crystal, space group, case, theory, theoretical band-gap energy [eV]
monoclinic Sc₃AlN₄, P2/m, (100) plane strained biaxially by +1.5%, HSE, 1.25